- adsorbate layer of CH3C on Al3Ti(110) with Al termination, 1.4 nm² cell: rev-vdW-DF2 (remark: the surface itself rearranges; at best metastable in rev-vdW-DF2) work function at a coverage of 8.6 per nm² 3.63 eV
- clean (110) surface of molybdenum, surface Mo atom (bonded to 10 Mo, and to O and S of the adsorbate; 0.1 Å above the adsorbate-free surface's top heavy atom) beside reacted MeSO3H (split into CH3OS (on Mo), O (on Mo) and OH (on Mo)), coverage 0.89 per nm²: RPBE ΔSCF on r2SCAN+rVV10 geometries (remark: its lab check passed, but had no case like this; other products may be lower) Mo 3d5/2 core-level binding energy relative to E_F (calibrated against one experimental peak) 227.91 eV, ΔE_B(Mo 3d5/2) relative to the substrate line 0.02 eV
- clean TiN(100) surface, reaction Hf(NEtMe)4 → C12H31HfN4* + H* (by C-H scission, with the H going to the surface's N; Hf(NEtMe)4 = tetrakis(ethylmethylamido)hafnium), 1.16 nm² cell, gas at 10 Pa: transition-state theory on rev-vdW-DF2//r2SCAN+rVV10 (remark: this method missed its lab check on sticking probabilities; crowded by its periodic images; the product can fall back, so it assumes a further step that takes 1 s; with estimated vibrations) log10(r_net / s⁻¹) per site at 150 °C, competing reactions neglected -13.2, log10(r_net / s⁻¹) per site at 250 °C, competing reactions neglected -10.9, log10(r_net / s⁻¹) per site at 350 °C, competing reactions neglected -11.9, log10(r_net / s⁻¹) per site at 450 °C, competing reactions neglected -13.2
- the gas-phase dissociative ionization e⁻ + ScMe → Sc + CH3⁺ + 2 e⁻: CCSD(T)//ωB97X-D3(BJ) (remark: not checked against measurements) thermodynamic energy threshold E_thr at 0 K 12.16 eV
- interstitial Pt inside the layer in free-standing monolayer 1T-PtS2: r2SCAN+rVV10 (remark: the same atoms are lower as another defect; such values missed their lab check) charge-state transition level (+1/0) referenced to the VBM 0.42 eV, charge-state transition level (+1/0) under the CBM 1.65 eV, ε(+1/0) vs. vacuum -6.26 eV, charge-state transition level (0/-1) referenced to the VBM 1.77 eV, charge-state transition level (0/-1) under the CBM 0.29 eV, ε(0/-1) vs. vacuum -4.91 eV
- OH-terminated α-cristobalite SiO2(101), 4.9 single SiOH/nm², reaction Hf-O-H* + HfCl4 → Hf-O-HfCl3* + HCl (next cycle's ligand exchange; following O-H* + HfCl4 → O-HfCl3* + HCl and then O-HfCl3* + H2O → O-HfCl2(OH)* + HCl and then O-HfCl2(OH)* + H2O → O-HfCl(OH)2* + HCl and then O-HfCl(OH)2* + H2O → O-Hf(OH)3* + HCl; the grafted Hf is bonded to one O and one OH of the surface), 1.63 nm² cell: transition-state theory on RPBE//r2SCAN+rVV10 (remark: r2SCAN+rVV10 missed its lab check on barriers; a lower path may exist) log10 of the rate constant in s⁻¹ from the adsorbed state at 100 °C -1.1, log10 of the rate constant in s⁻¹ from the adsorbed state at 200 °C 2.0, log10 of the rate constant in s⁻¹ from the adsorbed state at 300 °C 3.9, log10 of the rate constant in s⁻¹ from the adsorbed state at 400 °C 5.3
- wurtzite AlN alloyed with Zn and Ta at 16.7% and 8.33% of the cation sites, respectively, stress-free, one quasi-random Al36Zn8Ta4N48 cell, single domain: HSE06 hybrid DFT (remark: not checked against measurements) elastic stiffness coefficient c11 (Voigt notation) 348 GPa, elastic stiffness coefficient c12 (Voigt notation) 137 GPa, elastic stiffness coefficient c13 (Voigt notation) 112 GPa, elastic stiffness coefficient c33 (Voigt notation) 318 GPa, elastic stiffness coefficient c44 (Voigt notation) 101 GPa
- N vacancy in the near-interface region of Si3N4 on polar-face Al0.25Ga0.75N, 2.3 Å into the amorphous Si3N4 from interface 2, the N face, (000-1), of Al0.25Ga0.75N against Si3N4, at a site bonded to 3 Si, Fermi level at the VBM of Al0.25Ga0.75N, against N2 molecules: r2SCAN meta-GGA (remark: one site in one model; includes a wider rearrangement of the stack; not converged with the cell's size; not checked against measurements) E_f (q = +3) -4.52 eV